Q: What does DFT (r2SCAN) give for orthorhombic lithium copper hafnium selenide LiCuHfSe₃ in Cmc2₁, orthorhombic?
A: The formation energy per atom is -1.17 eV per atom.

Q: What does r2SCAN+rVV10 give for LiBiSb2 in P4/mmm?
A: The formation energy per atom is -0.18 eV per atom.

Q: What does DFT (r2SCAN) give for trigonal Ce₂N₂Te in P3̄m1, trigonal?
A: The formation energy per atom is -1.72 eV per atom.

Q: What does DFT-PBEsol give for tetragonal intermetallic AuGa₈ in I4/mmm, tetragonal?
A: The formation energy per atom is -0.02 eV per atom.

Q: What does DFT (r2SCAN) give for tetragonal lithium tin germanide Li₂SnGe in P4/mmm, tetragonal?
A: The formation energy per atom is -0.28 eV per atom.

Q: What does hybrid DFT (HSE06) give for wurtzite-kesterite Ag₂ZnSiS₄?
A: The formation energy per atom is -0.62 eV per atom.

Task: estimate the DFT (r2SCAN) result for YZn12 in I4/mmm.
Answer: formation energy per atom -0.21 eV per atom

Task: estimate the r2SCAN+rVV10 result for HgI4 in C2/c (no spin).
Answer: formation energy per atom -0.13 eV per atom

Q: What does DFT (r2SCAN) give for ScNi2Si2 in I4/mmm?
A: The formation energy per atom is -0.81 eV per atom.

Q: What does DFT (r2SCAN) give for LuNiSi2P in Cmmm (no spin)?
A: The formation energy per atom is -0.74 eV per atom.

Q: What does DFT (r2SCAN) give for Li2PdSi3 in P63/mmc?
A: The formation energy per atom is -0.39 eV per atom.

Task: estimate the r2SCAN+rVV10 result for HgInTe2Br in Pmn21.
Answer: formation energy per atom -0.46 eV per atom

Q: What does DFT (r2SCAN) give for tetragonal titanium oxide Ti₃O₄ in I4/mmm, tetragonal?
A: The formation energy per atom is -3.02 eV per atom.

Q: What does DFT (r2SCAN) give for rhombohedral intermetallic LiCa₂Al₃ in R3̄m, rhombohedral?
A: The formation energy per atom is -0.27 eV per atom.

Q: What does r2SCAN+rVV10 give for tetragonal cesium rubidium copper sulfide Cs₂RbCuS₂ in P4₂/mnm, tetragonal?
A: The formation energy per atom is -1.00 eV per atom.

Q: What does r2SCAN+rVV10 give for tetragonal intermetallic Sc₂CoCu in P4/mmm, tetragonal?
A: The formation energy per atom is -0.29 eV per atom.